Within PW6B95-D3(BJ)//ωB97X-D3(BJ), the gas-phase proton-transfer reaction InCl3 + CH3SH → In(CH3S)Cl2 + HCl (remark: the same calculation in ωB97M-V missed its lab check on activation energies; the saddle lies below the separated products) is found to have a ΔH‡ (298 K, singlet path, vs. separated reactants) of -7.6 kJ mol⁻¹. Within PW6B95-D3(BJ)//ωB97X-D3(BJ), the gas-phase protolysis Ni(EtCp)2 + HCOOH → Ni(EtCp)(HCOO) + EtCpH (EtCpH: 1-ethylcyclopentadiene) (remark: the same calculation in ωB97M-V missed its lab check on activation energies) is found to have an activation enthalpy at 298 K relative to the separated reactants on the triplet surface of 66.7 kJ mol⁻¹. the gas-phase protolysis Nb(CH3)3Cl2 + HCOOH → Nb(HCOO)(CH3)2Cl2 + CH4 was studied in ωB97M-V//ωB97X-D3(BJ) (remark: this method missed its lab check on activation energies), where its ΔH‡ (298 K, singlet path, vs. separated reactants) equals 9.9 kJ mol⁻¹. Within ωB97M-V//ωB97X-D3(BJ), the protolysis WOCl4 + CH3C(O)OH → WO(CH3C(O)O)Cl3 + HCl (gas phase) (remark: this method missed its lab check on activation energies) is found to have a ΔH‡ (298 K, singlet path, vs. separated reactants) of -19.4 kJ mol⁻¹. the formation of MoOCl2 and SiCl4 from MoOCl3 and SiCl3 via gas-phase abstraction was studied in ωB97M-V//ωB97X-D3(BJ) (remark: this method missed its lab check on activation energies), where its activation enthalpy at 298 K relative to the separated reactants on the triplet surface equals -50.4 kJ mol⁻¹. the gas-phase addition WO2Cl2 + SiCl(CH3)3 → WO(Si(CH3)3(O))Cl3 was studied in ωB97M-V//ωB97X-D3(BJ) (remark: not checked against measurements), where its ΔH‡ (298 K, singlet path, vs. separated reactants) equals 59.5 kJ mol⁻¹. the gas-phase abstraction Ti(N(CH3)2)2Cl2 + SiCl3 → Ti(N(CH3)2)2Cl + SiCl4 was studied in ωB97M-V//ωB97X-D3(BJ) (remark: this method missed its lab check on activation energies), where its enthalpy of activation at 298 K (doublet pathway, from separated reactants) equals -11.8 kJ mol⁻¹. the gas-phase oxidative addition Ir(CH2CHCH2)(CO)3 + CH4 → IrH(CH2CHCH2)(CH3)(CO)3 was studied in r²SCAN-D4//ωB97X-D3(BJ) (remark: the same calculation in ωB97M-V missed its lab check on activation energies), where its ΔH‡ (298 K, singlet path, vs. separated reactants) equals 158.6 kJ mol⁻¹. the gas-phase proton-transfer reaction MoF5 + H2O2 → Mo(OOH)F4 + HF was studied in PW6B95-D3(BJ)//ωB97X-D3(BJ) (remark: the same calculation in ωB97M-V missed its lab check on activation energies), where its enthalpy of activation at 298 K (doublet pathway, from separated reactants) equals -2.7 kJ mol⁻¹. the exchange reaction GaH2(C2H5)(g) + SiH4(g) → GaH3(g) + SiH3CH2CH3(g) was studied in PW6B95-D3(BJ)//ωB97X-D3(BJ) (remark: not checked against measurements), where its ΔH‡ (298 K, singlet path, vs. separated reactants) equals 102.8 kJ mol⁻¹. Within PBE0-D3(BJ)//ωB97X-D3(BJ), the gas-phase ligand exchange NbF5 + GeH4 → NbHF4 + GeH3F (remark: not checked against measurements; the saddle lies below the separated products) is found to have a ΔH‡ (298 K, singlet path, vs. separated reactants) of 101.1 kJ mol⁻¹. Within r²SCAN-D4//ωB97X-D3(BJ), the gas-phase protolysis Pt(CH3)CpF2 + HF → PtCpF3 + CH4 (remark: the same calculation in ωB97M-V missed its lab check on activation energies) is found to have a ΔH‡ (298 K, singlet path, vs. separated reactants) of 187.3 kJ mol⁻¹.